First-principles data

## amorphous In-Ga-Zn oxide (In:Ga:Zn = 3:1:1), In atom (neighbours O at 2.09, 2.10, 2.17, 2.20, 2.23 and 2.31 Å; nearest metal In at 3.14 Å), defect-free, quenched sample 3
r2SCAN results
remark: not checked against measurements; a learned potential made the glass
initial-state ΔBE(In 1s) vs. the In mean in the defect-free film: -0.35 eV

## Th-doped Ir Σ5 (210)[001] symmetric tilt grain boundary (fcc), X_Ir substitutional at the GB, distance to GB plane 1.8 Å, one X atom per 0.83 nm²
r2SCAN results
remark: this method missed its lab check
segregation energy ΔE_seg from a bulk Ir substitutional site (negative if bound): -2.88 eV

## copper interstitial in amorphous Pd80Si20, relaxed from the largest voids, site-averaged
r2SCAN results
remark: a learned potential made the glass
q_Bader(Cu) at the energy minimum: 0.21 e
Bader atomic volume of Cu in the relaxed resting position: 11.0 Å^3
magnetic moment on Cu at its relaxed site: 0.0 μ_B
minimum interatomic distance to Cu at its resting site: 2.45 Å

## gas-phase reaction AsMe2(OH) → AsMe2 + OH
a collision-limit estimate on CCSD(T)//PBE0-D3(BJ) results
remark: not checked against measurements
upper limit of log10 k∞ (k∞ in s⁻¹) at 200 °C: -20.8
upper limit of log10 k∞ (k∞ in s⁻¹) at 300 °C: -14.1
upper limit of log10 k∞ (k∞ in s⁻¹) at 400 °C: -9.4

## clean p(2×2)-reconstructed Si(100) surface with asymmetric dimers, reaction PCl3 → PCl* + Cl* + Cl*, 1.18 nm² of surface per supercell
r2SCAN+rVV10 results
remark: not checked against measurements
ΔE_rxn (separated reactants → adsorbed products): -3.91 eV

## amorphous Al2O3 with 7.2 F per nm², Si atom (bonded to H and 3 N) of intact adsorbed SiH(NMe2)3, coverage 0.90 per nm²
r2SCAN+rVV10 results
remark: one small patch, and a learned potential made the glass; the surface is metastable, as it has a lower form
bond length d(Si-H): 1.47 Å
shortest Si–N bond length: 1.71 Å
largest bonded Si–N distance: 1.84 Å
z − z(top heavy atom of the adsorbate-free surface): 1.0 Å

## hydroxylated monoclinic HfO2(-111), with 2.3 terminal OH and 2.3 bridging OH per nm², C atom (bonded to N and 2 C; C-N 1.35 Å, C-C 1.40 to 1.41 Å) of intact adsorbed benzotriazole, coverage 0.76 per nm²
r2SCAN on r2SCAN+rVV10 geometries results
ground-state Bader charge of C: 0.36 e
QTAIM charge of C in the presence of the core hole, including the hole's charge: -0.79 e
screening electrons gained by the adsorbate with the core hole (Bader count, which overstates charge transfer): 0.11

## low-density amorphous InGaZnO4 (5.53 g/cm³), Zn atom (bonded to 4 O; to 5 O without the defect; 2.98 Å from the defect) at interstitial H (charge -1; as H on metal; nearest metals Zn at 1.7 Å, In at 1.9 Å, Zn at 3.0 Å, Ga at 3.3 Å and Ga at 3.5 Å)
HSE06 on r2SCAN geometries results
remark: such values missed their lab check; a learned potential made the glass; usually not the lowest form at this charge; the sign means little, as η is near 1
nuclear quadrupole coupling constant C_Q of ⁶⁷Zn: 19.3 MHz

## gas-phase abstraction Mo((CH3)3CN)2(N(CH3)2)2 + H → Mo(CH3C(CH2)(CH3)N)((CH3)3CN)(N(CH3)2)2 + H2
ωB97X-D3(BJ) results
remark: a species has a lower, rearranged form
entropy of reaction at 298 K and 1 bar: 30.0 J/(mol K)
vibrational zero-point term in Δ_rH: -12.0 kJ/mol

## activated complex through which H2 oxidatively adds to Pt(CH3)2(CO) in the gas phase to yield PtH2(CH3)2(CO), reaction path with spin multiplicity 3, step 2 of 2
ωB97X-D3(BJ) results
d(H–H) of the breaking bond: 1.27 Å
Mayer bond order of the H-H bond cleaved in the reaction: 0.25
Pt–H bond length (shorter bond formed by the reaction): 1.60 Å
Mayer bond order (MBO) of the shorter Pt–H bond made in the reaction: 0.65
Pt-H distance, longer of the reaction's new bonds: 1.63 Å
Pt-H Mayer index, longer of the reaction's new bonds: 0.66

## C interstitial near SiO2 on polar-face 4H-SiC, 0.7 Å into the 4H-SiC from interface 2, the C face, (000-1), of 4H-SiC against SiO2, bonded to 1 C + 3 Si at charge +2, bonded to 1 C + 1 H + 2 Si at charge -2
r2SCAN results
remark: one site in one model; shallow levels aren't counted; the defect moves or rebonds away from this site; its depth differs with its charge
most stable defect charge state at the valence-band edge of 4H-SiC: 2 e
q at E_F = E_CBM (4H-SiC): -1 e

## gas-phase dissociation SnCp2⁺ (rearranged) → SnCp + Cp⁺
ωB97M-V//ωB97X-D3(BJ) results
remark: not checked against measurements
fragmentation energy at 0 K: 3.80 eV

## wurtzite AlN (space group P6_3mc, no. 186), interstitial Zn atom (Zn_{i}), at the global minimum of its migration energy profile
r2SCAN results
remark: a rival form or path lies close; not checked against measurements
relaxation volume in charge state 0: 17.7 Å^3

## Ti(N(CH3)2)3Cp adsorbed on Si-terminated C54-TiSi2(111)
r2SCAN+rVV10//rev-vdW-DF2 results
remark: the same calculation in rev-vdW-DF2 missed its lab check on binding energies
harmonic free energy of adsorption at 10 Pa and 200 °C: 0.31 eV
harmonic free energy of adsorption at 10 Pa and 300 °C: 0.64 eV
harmonic free energy of adsorption at 10 Pa and 400 °C: 0.96 eV

## homogeneous gas-phase protolytic reaction between TaF5 and HI producing TaF4I and HF
PW6B95-D3(BJ)//ωB97X-D3(BJ) results
remark: the same calculation in ωB97M-V missed its lab check on activation energies; the saddle lies below the separated products
Δ‡H at 298 K (singlet PES, referenced to separated reactants): 35.6 kJ/mol

## KBi2 (space group Fd-3m), r2SCAN structure
HSE06 results
remark: without dispersion, so weakly bound layers or chains may lie too far apart
Fermi velocity averaged over the Fermi surface: 13.4 ×10⁵ m/s

## gaseous IrH(SiH3)Cl3
r2SCAN-D4//ωB97X-D3(BJ) results
remark: a ground state's spin is unsure; a species has a lower, rearranged form; strong spin-orbit coupling is left out
triplet energy relative to the singlet state: -24.1 kJ/mol

## Os (space group P63/mmc), free-standing 4.97 nm thick (0001) film, 23 atomic layers, 300 K, current along [1-100]
RPBE on rescaled r2SCAN geometries results
remark: not checked against measurements
ballistic conductance per unit width G/W: 76.0 G₀/nm
ballistic conductance per unit cross-sectional area: 1.18 ×10¹⁵ S/m²
ballistic conductance per area normalized to the bulk value: 1.05
conductivity normalised by its bulk value at the same constant τ: 0.972

## dissociation of adsorbed AlHCl into adsorbed AlH and Cl on Mo(110)
optB88-vdW//rev-vdW-DF2 results
remark: this method puts whole depositions too far uphill
ΔE_rxn (species adsorbed separately): -0.12 eV

## tetrakis(dimethylamido)hafnium adsorbed on bare Ti(0001), coverage 0.84 per nm², reacted: split into HfC8H23N4 (on Ti) and H (on Ti), 3 C-H bonds opened and 2 Hf-H bonds formed
rev-vdW-DF2 results
remark: the same calculation in r2SCAN+rVV10 missed its lab check; the program warned about an electronic state; other products may be lower
reactive adsorption energy relative to the gas-phase molecule (negative = exothermic): -6.38 eV

## elementary step AlH2F* → AlH2* + F* at the Al/Ni-terminated (110) surface of NiAl
rev-vdW-DF2 results
remark: this method missed its lab check
activation energy (E_a) relative to the adsorbed reactant state: 0.82 eV
E_TS relative to the gas-phase reactant: -1.18 eV

## Si + Cl system (two neutral atoms in free space), most stable electronic state found within the spin-unrestricted approach
scalar-relativistic r2SCAN results
2M_S at R = 0.4 Å: 3
2M_S at R = 0.45 Å: 3
2M_S at R = 0.5 Å: 3
2M_S at R = 0.6 Å: 1
2M_S at R = 0.7 Å: 1
2M_S at R = 0.8 Å: 1

## aqueous ligand substitution [Ru(H2O)6]³⁺ + C6H15NO3 → [Ru(C6H15NO3)(H2O)3]³⁺ + 3 H2O, ligand, in any protonation state: triethanolamine
ωB97M-V/SMD//B3LYP-D4 with no outer waters results
remark: this method missed its lab check; the method's mean absolute error on like measurements is 8.1 log units
base-10 logarithm of the binding constant K at 25 °C: 19.6
standard Gibbs free energy of reaction at 25 °C: -112.1 kJ/mol

## TaNi2TeSe (space group Pnma), r2SCAN structure, axes b < a < c
r2SCAN results
remark: without dispersion, so weakly bound layers or chains may lie too far apart
ballistic-limit conductance per cross-sectional area, current crossing the (001) plane: 0.0528 ×10¹⁵ S/m²
ballistic-limit conductance per cross-sectional area, current crossing the (100) plane: 0.470 ×10¹⁵ S/m²
ballistic-limit conductance per cross-sectional area, current crossing the (010) plane: 0.402 ×10¹⁵ S/m²
ballistic-limit conductance per cross-sectional area, current crossing the (110) plane: 0.416 ×10¹⁵ S/m²
ballistic-limit conductance per cross-sectional area, current crossing the (101) plane: 0.441 ×10¹⁵ S/m²
ballistic-limit conductance per cross-sectional area, current crossing the (011) plane: 0.394 ×10¹⁵ S/m²

## Ge (space group Fd-3m, no. 227), uniaxial deformation normal to the (110) planes, Poisson effect suppressed
HSE06 on r2SCAN geometries results
remark: not checked against measurements
estimated ideal uniaxial strength with fixed lateral dimensions (stress at the r2SCAN peak strain): 15.8 GPa

## wurtzite Al0.67Sc0.33N with B on 16.7% of the cation sites, (0001) film at +2% biaxial strain, one quasi-random Al24Sc16B8N48 cell, single domain
PBEsol results
remark: the same calculation in r2SCAN+rVV10 missed its lab check
d33,f along the film normal: 20.86 pm/V

## O-doped Cu Σ5 (310)[001] symmetric tilt grain boundary (fcc), solute at its minimum-energy site, area per solute 0.81 nm²
r2SCAN results
solute-to-nearest-Cu distance for the O solute: 1.94 Å
Bader charge on the O solute atom: -1.16 e
O solute Voronoi volume: 8.5 Å^3

## wurtzite-structured Ga0.67Sc0.33N(0001) thin film with nitrogen-terminated MoN(0001) top and bottom electrodes shorted together, 8 cation planes thick, ordered alloy with zigzag chains of the rarer cation, NiAs-type MoN strained to fit the film, abrupt single-domain model, at the interface that the polarization points away from
r2SCAN+rVV10 results
remark: not checked against measurements; an electrode reconstructed
out-of-plane separation Δz between the film's outermost cations and the electrode's terminating plane: 2.23 Å
vertical buckling in the electrode's terminating layer at the interface: 0.19 Å
areal charge density σ of the nearer electrode half from Bader analysis: -1.87 e/nm²
mean Bader charge on the outermost nitrogen atoms of the film: -1.19 e
max. height of film N above the film's terminating cation layer: 0.80 Å

## gas-phase silylation reaction MoO2Br2 + Si2H6 → MoO2(SiH3)Br + SiH3Br
ωB97X-D3(BJ) results
transition-state entropy at 298 K and 1 bar (relative to the separated reactants, singlet path): -170.1 J/(mol K)
zero-point contribution to the transition-state enthalpy (relative to the separated reactants, singlet path): 7.8 kJ/mol

## Cl-loss channel forming IrO2Cl⁻ in DEA to gaseous IrO2Cl2
r2SCAN-D4//ωB97X-D3(BJ) results
remark: not checked against measurements
thermodynamic threshold (T = 0 K): -0.85 eV

## tetragonal Pt3Al (space group P4/mbm, no. 127)
rev-vdW-DF2 results
energy change on transforming this structure into a Pm-3m polymorph: 0.019 eV per atom
energy change on transforming this structure into a I4/mcm polymorph: 0.002 eV per atom

## gas-phase dissociation MoCl3(NEt2) → MoCl2(NEt2) + Cl
ωB97M-V//ωB97X-D3(BJ) results
remark: not checked against measurements
BDE at 0 K: 3.36 eV